r2SCAN predicts that the interface between NaCl-type TaC(001) and fcc Rh(111) (stack given from the bottom upwards, 3:5 matched surface cells, coherency strain up to 2.2%, azimuthal misorientation 14° between successive crystals' close-packed rows) (remark: an idealized interface) has an interlayer spacing (between the lower TaC and the upper Rh) of 2.22 Å, a closest C–Rh contact between the TaC below and the rhodium above of 2.05 angstrom and a closest Ta–Rh contact between the TaC below and the rhodium above of 2.58 angstrom.
r2SCAN predicts that the fcc Cu(111) / Pnma Ru2Si(010) junction (listed from the bottom up, matched at 20:3 surface cells, strained by up to 1.8%, each crystal's close-packed rows turned from the last one's by 2°) (remark: an idealized interface) has a vertical spacing between the top Cu plane and the bottom Ru₂Si plane of 2.22 angstrom, a shortest interfacial Cu–Si bond length, lower Cu to upper Ru₂Si of 2.34 angstrom and a shortest interfacial Cu–Ru bond length, lower Cu to upper Ru₂Si of 2.44 angstrom.
r²SCAN+rVV10 predicts that the bcc Mo(110) / one sheet of graphene / bcc Mo(110) junction (listed from the bottom up, matched at 6:8:6 surface cells, strained by up to 2.3%, each crystal's close-packed rows turned from the last one's by 7° then 7°, taking the sheet's zigzag rows) (remark: an idealized interface; a layer is distorted or partly rebuilt) has an interlayer spacing (between the graphene and the upper Mo) of 2.67 Å and a shortest C-Mo distance (between the graphene and the upper Mo) of 2.21 Å.
r2SCAN gives the fcc Cu(111) / fluorite AuAl2(110) junction (stack given from the bottom upwards, 14:3 matched surface cells, coherency strain up to 1.5%, azimuthal misorientation 4° between successive crystals' close-packed rows) (remark: an idealized interface) a vertical spacing between the top Cu plane and the bottom AuAl₂ plane of 2.16 angstrom, a shortest interfacial Cu–Al bond length, lower Cu to upper AuAl₂ of 2.48 angstrom and a shortest interfacial Cu–Au bond length, lower Cu to upper AuAl₂ of 2.61 angstrom.
r2SCAN predicts that the MnP-type NiSi(010) / 7 atomic planes of N-terminated rock-salt TaN(111) / MnP-type NiSi(010) junction (listed from the bottom up, matched at 3:10:3 surface cells, strained by up to 2.3%, each crystal's close-packed rows turned from the last one's by 7° then 7°) (remark: an idealized interface; a layer is distorted or partly rebuilt) has an interplanar spacing across the interface between the lower NiSi and the TaN of 1.87 angstrom, a nearest-neighbour Si–N spacing (minimum) between the underlying NiSi and the TaN of 1.80 angstrom, a nearest-neighbour Si–Ta spacing (minimum) between the underlying NiSi and the TaN of 2.46 angstrom, a nearest-neighbour Ni–N spacing (minimum) between the underlying NiSi and the TaN of 1.95 angstrom and a nearest-neighbour Ni–Ta spacing (minimum) between the underlying NiSi and the TaN of 2.65 angstrom.
r2SCAN predicts that the fcc Cu(111) / bcc W(110) junction (listed from the bottom up, matched at 10:8 surface cells, strained by up to 1.2%, each crystal's close-packed rows turned from the last one's by 6°) (remark: an idealized interface) has an out-of-plane layer separation Δz across the W-on-Cu interface of 2.24 angstrom and a min. interfacial d(Cu-W) (bottom Cu to top W) of 2.62 angstrom.
r2SCAN gives the CsCl-type NiAl(110) / 4 atomic planes of bcc W(110) / CsCl-type NiAl(110) junction (bottom layer first, near-coincidence cell with 4, 6 and 4 surface unit cells, strain no more than 2.9%, twist angles between neighbouring crystals' close-packed directions θ_1 = 16°, θ_2 = 16°) (remark: an idealized interface) an interlayer spacing (between the W and the upper NiAl) of 2.27 Å, a shortest W-Al nearest-neighbor distance between the W film and the top NiAl of 2.69 angstrom and a shortest W-Ni nearest-neighbor distance between the W film and the top NiAl of 2.58 angstrom.
r2SCAN gives the Al-terminated θ-CuAl2(110) / CsCl-type RhAl(110) junction (stack given from the bottom upwards, 5:8 matched surface cells, coherency strain up to 0.4%, azimuthal misorientation 22° between successive crystals' close-packed rows) (remark: an idealized interface) an interlayer spacing (between the lower CuAl2 and the upper RhAl) of 2.06 Å, a shortest Al-Al distance (between the lower CuAl2 and the upper RhAl) of 2.55 Å, a minimum Al–Rh separation between the underlying CuAl₂ and the overlying RhAl of 2.41 angstrom, a minimum Cu–Al separation between the underlying CuAl₂ and the overlying RhAl of 2.59 angstrom and a minimum Cu–Rh separation between the underlying CuAl₂ and the overlying RhAl of 2.72 angstrom.
r2SCAN gives the Rh2Si-terminated MnP-type RhSi(101) / 7 atomic planes of N-terminated rock-salt TiN(111) / Rh2Si-terminated MnP-type RhSi(101) junction (bottom-to-top order, 4:14:4 commensurate interface supercell (surface cells per layer), max. strain 3.8%, layer-to-layer twist of close-packed rows 8°, then 8°, top and bottom electrodes aligned) (remark: an idealized interface; a lower structure may exist) a layer spacing where TiN meets the upper RhSi slab of 1.80 angstrom, a closest N-Si approach between the TiN and the upper RhSi of 1.73 angstrom, a closest N-Rh approach between the TiN and the upper RhSi of 1.97 angstrom, a closest Ti-Si approach between the TiN and the upper RhSi of 2.73 angstrom and a closest Ti-Rh approach between the TiN and the upper RhSi of 2.91 angstrom.
r2SCAN predicts that the bcc W(110) / 1 atomic plane of bcc Ta(110) / bcc W(110) junction (listed from the bottom up, strained by up to 2.7%, close-packed rows parallel) (remark: an idealized interface) has a plane-to-plane distance from the lowest tantalum layer to the tungsten layer directly beneath it of 2.29 angstrom and a closest W–Ta contact between the tantalum layer and the tungsten below it of 2.80 angstrom.
r2SCAN predicts that the Mo-terminated A15 Mo3Al(001) / 4 atomic planes of hcp Ru(0001) / Mo-terminated A15 Mo3Al(001) junction (bottom layer first, near-coincidence cell with 4, 15 and 4 surface unit cells, strain no more than 2.3%, twist angles between neighbouring crystals' close-packed directions θ_1 = 14°, θ_2 = 14°) (remark: an idealized interface; a layer is distorted or partly rebuilt; a lower structure may exist) has an interlayer spacing (between the Ru and the upper Mo3Al) of 1.40 Å, a shortest Ru-Al nearest-neighbor distance between the Ru film and the top Mo₃Al of 2.48 angstrom and a shortest Ru-Mo nearest-neighbor distance between the Ru film and the top Mo₃Al of 2.36 angstrom.
r2SCAN gives the Ti-terminated C49 TiSi2(010) / 7 atomic planes of N-terminated rock-salt TiN(111) / Ti-terminated C49 TiSi2(010) junction (stacking listed from the bottom, 3:5:3 coincidence supercell, up to 2.2% strain, close-packed rows aligned) (remark: an idealized interface; a lower structure may exist) an interplanar spacing across the interface between the lower TiSi₂ and the TiN of 1.26 angstrom, a nearest-neighbour Si–N spacing (minimum) between the underlying TiSi₂ and the TiN of 1.77 angstrom, a nearest-neighbour Si–Ti spacing (minimum) between the underlying TiSi₂ and the TiN of 3.01 angstrom, a nearest-neighbour Ti–N spacing (minimum) between the underlying TiSi₂ and the TiN of 2.01 angstrom and a shortest Ti-Ti distance (between the lower TiSi2 and the TiN) of 2.85 Å.
r2SCAN predicts that the bcc Mo(110) / 3 atomic planes of Ta-terminated rock-salt TaN(111) / hcp Ru(0001) junction (bottom layer first, near-coincidence cell with 10, 9 and 12 surface unit cells, strain no more than 2.5%, twist angles between neighbouring crystals' close-packed directions θ_1 = 0°, θ_2 = 29°) (remark: an idealized interface) has an interfacial interlayer distance at the upper TaN/Ru interface of 2.24 angstrom, a shortest N-Ru contact at the top Ru-on-TaN interface of 3.61 angstrom and a shortest Ta-Ru contact at the top Ru-on-TaN interface of 2.45 angstrom.
r2SCAN predicts that the fcc Ir(111) / Si-terminated fluorite CoSi2(111) junction (stack given from the bottom upwards, 13:7 matched surface cells, coherency strain up to 0.7%, azimuthal misorientation 5° between successive crystals' close-packed rows) (remark: an idealized interface) has a vertical spacing between the top Ir plane and the bottom CoSi₂ plane of 1.85 angstrom, a shortest interfacial Ir–Si bond length, lower Ir to upper CoSi₂ of 2.26 angstrom and a shortest interfacial Ir–Co bond length, lower Ir to upper CoSi₂ of 2.57 angstrom.
r2SCAN predicts that the C40 TaSi2(0001) / 4 atomic planes of hcp Ru(0001) / C40 TaSi2(0001) junction (stacking listed from the bottom, 1:3:1 coincidence supercell, up to 1.3% strain, close-packed rows aligned) (remark: an idealized interface; a lower structure may exist) has an interlayer spacing (between the Ru and the upper TaSi2) of 2.11 Å, a shortest Ru-Si nearest-neighbor distance between the Ru film and the top TaSi₂ of 2.35 angstrom and a shortest Ru-Ta nearest-neighbor distance between the Ru film and the top TaSi₂ of 2.67 angstrom.
r2SCAN gives the fcc Cu(111) / Ca-terminated CrB-type CaSi(010) junction (bottom → top, 6:2 surface cells, ε_max = 1.9%, close-packed rows ∥) (remark: an idealized interface; a lower structure may exist) a vertical spacing between the top Cu plane and the bottom CaSi plane of 1.33 angstrom, a shortest interfacial Cu–Si bond length, lower Cu to upper CaSi of 2.28 angstrom and a shortest interfacial Cu–Ca bond length, lower Cu to upper CaSi of 2.75 angstrom.
r2SCAN predicts that the hcp Ru(0001) / W-terminated W5Si3-type W5Si3(110) junction (stack given from the bottom upwards, 16:3 matched surface cells, coherency strain up to 0.9%, azimuthal misorientation 9° between successive crystals' close-packed rows) (remark: an idealized interface; a lower structure may exist) has a vertical spacing between the top Ru plane and the bottom W₅Si₃ plane of 0.16 angstrom, a shortest interfacial Ru–Si bond length, lower Ru to upper W₅Si₃ of 2.30 angstrom and a shortest interfacial Ru–W bond length, lower Ru to upper W₅Si₃ of 2.59 angstrom.
r2SCAN gives the CsCl-type RuAl(110) / 4 atomic planes of hcp Ti(0001) / CsCl-type RuAl(110) junction (bottom layer first, near-coincidence cell with 6, 10 and 6 surface unit cells, strain no more than 1.1%, twist angles between neighbouring crystals' close-packed directions θ_1 = 19°, θ_2 = 19°) (remark: an idealized interface) an interlayer spacing (between the lower RuAl and the Ti) of 2.27 Å, a shortest Al–Ti bond length across the RuAl(bottom)/Ti interface of 2.63 angstrom and a shortest Ru–Ti bond length across the RuAl(bottom)/Ti interface of 2.32 angstrom.
r2SCAN predicts that the bcc Mo(110) / 3 atomic planes of Ta-terminated rock-salt TaN(111) / bcc W(110) junction (bottom layer first, near-coincidence cell with 6, 5 and 6 surface unit cells, strain no more than 1.1%, twist angles between neighbouring crystals' close-packed directions θ_1 = 19°, θ_2 = 19°) (remark: an idealized interface) has an interlayer distance from the underlying Mo to the TaN of 2.40 angstrom, a d_min(Mo-N) between the bottom Mo and the TaN of 3.67 angstrom and a d_min(Mo-Ta) between the bottom Mo and the TaN of 2.62 angstrom.
r2SCAN predicts that the FCC Cu (111)/B20 CoSi (001) heterostructure (stack given from the bottom upwards, 14:4 matched surface cells, coherency strain up to 0.5%, azimuthal misorientation 8° between successive crystals' close-packed rows) (remark: an idealized interface) has a vertical spacing between the top Cu plane and the bottom CoSi plane of 2.26 angstrom, a shortest interfacial Cu–Si bond length, lower Cu to upper CoSi of 2.34 angstrom and a shortest interfacial Cu–Co bond length, lower Cu to upper CoSi of 2.39 angstrom.
r2SCAN predicts that the bcc Ta/fcc Ir heterointerface with Ta(110) ∥ Ir(111) as the contact planes (stack given from the bottom upwards, 5:6 matched surface cells, coherency strain up to 0.6%, azimuthal misorientation 19° between successive crystals' close-packed rows) (remark: an idealized interface) has an out-of-plane layer separation Δz across the Ir-on-Ta interface of 2.30 angstrom and a min. interfacial d(Ta-Ir) (bottom Ta to top Ir) of 2.51 angstrom.
r2SCAN predicts that the stack of bottom (110) BCC Mo, 7 monolayers of (0001) HCP Ru and top (110) BCC Mo (bottom layer first, near-coincidence cell with 14, 15 and 14 surface unit cells, strain no more than 1.8%, twist angles between neighbouring crystals' close-packed directions θ_1 = 11°, θ_2 = 11°) (remark: an idealized interface) has a plane-to-plane distance from the lowest ruthenium layer to the molybdenum layer directly beneath it of 2.27 angstrom and a closest Mo–Ru contact between the ruthenium layer and the molybdenum below it of 2.44 angstrom.
r2SCAN gives the Al-terminated θ-CuAl2(110) / 3 atomic planes of Ta-terminated rock-salt TaN(111) / Al-terminated θ-CuAl2(110) junction (listed from the bottom up, matched at 3:7:3 surface cells, strained by up to 2.1%, each crystal's close-packed rows turned from the last one's by 17° then 17°) (remark: an idealized interface; a layer is distorted or partly rebuilt) an interplanar spacing across the interface between the lower CuAl₂ and the TaN of 2.07 angstrom, a nearest-neighbour Al–N spacing (minimum) between the underlying CuAl₂ and the TaN of 3.37 angstrom, a nearest-neighbour Al–Ta spacing (minimum) between the underlying CuAl₂ and the TaN of 2.61 angstrom, a nearest-neighbour Cu–N spacing (minimum) between the underlying CuAl₂ and the TaN of 3.21 angstrom and a nearest-neighbour Cu–Ta spacing (minimum) between the underlying CuAl₂ and the TaN of 2.63 angstrom.
r2SCAN predicts that the hcp Ru(0001) / 4 atomic planes of fcc Rh(111) / hcp Ru(0001) junction (layers bottom-up, max. strain 0.4%, close-packed directions parallel) (remark: an idealized interface) has a layer spacing where the rhodium meets the upper ruthenium of 2.16 angstrom and a shortest Rh–Ru(upper) distance of 2.66 angstrom.
r2SCAN predicts that the L12 Al3Sc(111) / 7 atomic planes of Ti-terminated rock-salt TiN(111) / L12 Al3Sc(111) junction (bottom electrode first and aligned with the top one, 1:4:1 matched surface cells, up to 2.3% strain, close-packed rows parallel) (remark: an idealized interface) has a layer spacing where TiN meets the upper Al₃Sc slab of 2.32 angstrom, a closest N-Al approach between the TiN and the upper Al₃Sc of 3.81 angstrom, a closest Ti-Al approach between the TiN and the upper Al₃Sc of 2.82 angstrom and a closest Ti-Sc approach between the TiN and the upper Al₃Sc of 3.00 angstrom.
r2SCAN gives the fcc Cu(111)/NaCl-type ZrN(001) (4 atomic layers)/fcc Cu(111) stack (bottom electrode first and aligned with the top one, 15:8:15 matched surface cells, up to 1.7% strain, close-packed rows parallel) (remark: an idealized interface) an interlayer distance from the underlying Cu to the ZrN of 2.67 angstrom, a d_min(Cu-N) between the bottom Cu and the ZrN of 2.36 angstrom and a d_min(Cu-Zr) between the bottom Cu and the ZrN of 2.73 angstrom.
r2SCAN predicts that the fcc Ir(111)/NaCl-type TaN(001) (4 atomic layers)/fcc Ir(111) stack (stack listed bottom to top, 15:10:15 surface unit cells, maximum strain 1.5%, twist between close-packed rows of successive crystals 4° then 4°, leads twinned) (remark: an idealized interface) has an interlayer distance from the underlying Ir to the TaN of 2.57 angstrom, a d_min(Ir-N) between the bottom Ir and the TaN of 2.92 angstrom and a d_min(Ir-Ta) between the bottom Ir and the TaN of 2.38 angstrom.
r2SCAN gives the bcc Mo(110) / fcc Al(111) junction (listed from the bottom up, strained by up to 1.7%, each crystal's close-packed rows turned from the last one's by 12°) (remark: an idealized interface) an out-of-plane layer separation Δz across the Al-on-Mo interface of 2.16 angstrom and a min. interfacial d(Mo-Al) (bottom Mo to top Al) of 2.61 angstrom.
r2SCAN predicts that the fcc Cu(111) / 7 atomic planes of N-terminated rock-salt TiN(111) / fcc Cu(111) junction (listed from the bottom up, matched at 13:9:13 surface cells, strained by up to 1%, each crystal's close-packed rows turned from the last one's by 14° then 14°, the two leads twinned) (remark: an idealized interface) has an interlayer distance from the underlying Cu to the TiN of 1.75 angstrom, a d_min(Cu-N) between the bottom Cu and the TiN of 1.91 angstrom and a d_min(Cu-Ti) between the bottom Cu and the TiN of 2.75 angstrom.
r2SCAN gives the all-bcc W(110)/Mo(110)/W(110) junction with 7 atomic layers of Mo (layers bottom-up, max. strain 0.4%, close-packed directions parallel) (remark: an idealized interface) a layer spacing where the molybdenum meets the upper tungsten of 2.23 angstrom and a shortest Mo–W(upper) distance of 2.73 angstrom.
r2SCAN predicts that the fcc Ir(111) / L10 TiAl(101) junction (bottom → top, 4:2 surface cells, ε_max = 2.5%, close-packed rows ∥) (remark: an idealized interface) has a vertical spacing between the top Ir plane and the bottom TiAl plane of 2.09 angstrom, a shortest interfacial Ir–Al bond length, lower Ir to upper TiAl of 2.57 angstrom and a shortest interfacial Ir–Ti bond length, lower Ir to upper TiAl of 2.63 angstrom.
r2SCAN gives the fcc Ir(111) / 4 atomic planes of fcc Rh(111) / fcc Ir(111) junction (stacked bottom to top, max. strain 0.8%, parallel close-packed directions, aligned electrodes) (remark: an idealized interface) a plane-to-plane distance from the lowest rhodium layer to the iridium layer directly beneath it of 2.20 angstrom and a closest Ir–Rh contact between the rhodium layer and the iridium below it of 2.70 angstrom.